1. clean (111) facet of Pt, reaction BuSH → C4H9S* + H* (by C-H scission; BuSH = butanethiol), simulation cell cross-section 1.07 nm²: r²SCAN+rVV10 (remark: its electronic state is in doubt) Bader charge of the reacting Pt atom at the transition state 0.03 e, Bader charge of the reacting C atom at the transition state -0.08 e, Bader charge of the reacting H atom at the transition state 0.08 e